Formula, Case, Functional, Remark, Result
product complex for the gas-phase abstraction reaction TiBr4 + GeH3 → TiBr3 + GeH3Br, calculated as a doublet, PW6B95-D3(BJ)//ωB97X-D3(BJ), not checked against measurements, enthalpy relative to the separated reactants at 298 K -111.2 kJ/mol
amorphous In-Zn-O with In:Zn = 2:1, "O atom (bonded to 1 In and 3 Zn; 3.43 Å from the defect) at an O vacancy (charge +2; the missing O was bonded to 3 In and 1 Zn; nearest metals In at 2.3 Å, Zn at 2.4 Å, In at 2.7 Å, In at 2.8 Å and In at 3.0 Å)", r2SCAN, such values missed their lab check; a learned potential made the glass; includes a lasting rearrangement of the glass, electric quadrupole coupling constant C_Q of the O-17 nucleus 1.98 MHz; electric field gradient asymmetry parameter 0.59
RuCl2(CO)2* → RuCl2(CO)* + CO* on Al/Ru-terminated RuAl(110), -, rev-vdW-DF2, this method puts whole depositions too far uphill, energy of reaction with all species adsorbed separately 0.00 eV
hafnon (HfO4Si), "Si-site B next to an O vacancy (B_{Si}–V_{O}), charge +2, spin 1/2, about Cs symmetry, nucleus: Hf with 7 O at 2.08 to 2.25 Å, 2.25 Å from the atom with the most spin", DD-PBE0 on HSE06 geometries, the isotropic part lacks core polarization, ¹⁷⁷Hf Fermi contact hyperfine interaction -16.6 MHz; dipolar ¹⁷⁷Hf hyperfine coupling constant T (A∥ = a_iso + 2T) -0.84 MHz
otherwise H-terminated Si(110), "band of the antisymmetric deformation of CH3 bonded to Si (2 modes per cell) at the reacting site after the step SiH3CH3(g) → SiH2CH3* + H* (at two bonded surface atoms (bare Si and bare Si)), cell area 1.3 nm²", r2SCAN+rVV10, not checked against measurements; the product may have lower forms, infrared intensity per cell for polarization perpendicular to the surface 0.9 km/mol
non-crystalline HfO2 with 6.7 F atoms per square nanometre, "ligand transfer F* + Ga(CH3)3 → CH3* + GaF(CH3)2, which hands CH3 to a top Hf atom (originally bonded to 5 F and 1 O), 1.19 nm² surface cell", rev-vdW-DF2//r2SCAN+rVV10, "r2SCAN+rVV10 missed its lab check on barriers; a higher saddle may lie on the way; a lower path may exist; a more strongly bound state lies off this path; one patch of a glass that a learned potential made; the barrier may be largely the molecule's release from another site; the saddle may be that of another motion; the surface is metastable, as it has a lower form", overall activation barrier including product desorption (maximum energy increase from any state to a subsequent one) 1.64 eV
dissociation of adsorbed O2 into 2 O adatoms on Ir(211) at a Cp coverage of 1.6 nm⁻², surface cell area 1.82 nm², optB88-vdW//rev-vdW-DF2, the same calculation in rev-vdW-DF2 missed its lab check on clean surfaces' barriers; any barrier to entering the layer is left out, E_TS − E(gas-phase reactant) -2.64 eV
amorphous In-Ga-Zn oxide (In:Ga:Zn = 1:3:2), "Zn atom (bonded to 5 O; 3.79 Å from the defect) at an O vacancy (charge 0; the missing O was bonded to 2 In, 1 Ga and 1 Zn; nearest metals In at 1.8 Å, Zn at 1.9 Å, In at 2.3 Å, Zn at 3.2 Å and Ga at 3.2 Å)", r2SCAN, not checked against measurements; a learned potential made the glass; includes a lasting rearrangement of the glass; with the core hole its sign may differ, "initial-state ΔBE(Zn 1s) vs. the Zn mean in the defect-free film 0.17 eV; ΔE_B(Zn 1s, initial state) with respect to the same site in the defect-free cell 0.02 eV"